Compound & Space group & System & Theory & Result \\
\hline
RuGe & R-3m & fixed PtGe cell & r2SCAN+SOC & DOS near EF (about ±0.2 eV) 1.256 states/eV per atom; average vF 2.832 10⁵ m/s \\
CuPtAg4 & C2/m & - & HSE06 & DOS near EF (about ±0.2 eV) 0.264 states/eV per atom; arithmetic mean of the Voigt and Reuss shear moduli 35.44 GPa; polycrystalline Young's modulus (Hill) 96.34 GPa; ν (Hill average) 0.359; aggregate compressional wave velocity VP 3.710 km/s; transverse wave speed cT in a polycrystalline solid 1.740 km/s \\
ordered Sn0.5Si0.125Ge0.375 & Pmm2 & - & LDA & DOS near EF (about ±0.2 eV) 0.129 states/eV per atom \\
delafossite PtCoO2 & - & at 10 GPa & GGA-PBEsol & DOS near EF (about ±0.2 eV) 0.156 states/eV per atom; average vF 6.639 10⁵ m/s \\